DFT results

r²SCAN+rVV10 gives Si(BO3)Cl [Cc] an atomic volume of 16.2 A^3/atom.
GGA-PBE predicts that rhombohedral Sr4Cu13 [R-3m, no. 166] has a mass density of 5.53 g cm⁻³, a cohesive energy of 3.08 eV/atom and a N(EF) of 0.45 per eV per atom.
GGA-PBE gives orthorhombic BaPt [Cmcm, no. 63] a ΔHf of -0.75 eV/atom.
r²SCAN+rVV10 gives hexagonal Ba3NiSi [P-6m2, no. 187] a ΔHf of -0.25 eV/atom.
r²SCAN predicts that anosovite-type Ta3N5 has a B of 260 GPa, a modulus of rigidity of 109 GPa and an elastic modulus of 286 GPa.
Quantum ESPRESSO (PBE, equivalent core) predicts that H–Si–Si–CH3 dimers at −0.5% strain has a Si(2p) core-electron binding energy shift at the right atom of 0.39 eV.
r²SCAN predicts that tetragonal Ba2DyCu3O6 [P4/mmm, no. 123] (remark: 4f moments left out) has a net spin moment of 0.00 μB per atom.
G0W0@r²SCAN, before the exciton predicts that K2SrBr3Cl [C2] has a calculated QP gap Eg (G₀W₀, no e–h interaction) of 7.09 eV.